DFT results

| Formula | Space group | Method | Remark | Heat of formation [eV atom⁻¹] |
|---|---|---|---|---|
| Sr2Cu2MgO2Se2 | I4/mmm | MACE-MPA-0+D3(BJ) (machine-learned potential) | - | -1.80 |
| monoclinic Pb2S4SnZn | Pm, monoclinic | MACE-MPA-0 (machine-learned potential) | doubtful: it relaxed to a cell whose proportions differ from the given one's by over 8% | -0.47 |
| monoclinic Cl2F6IRb3 | C2/m, monoclinic | PBEsol+D3(BJ) | doubtful: it includes the strain energy of another functional's geometry | -1.88 |
| monoclinic Ba4BrIP2 | P2/m, monoclinic | r2SCAN+D4 | - | -1.85 |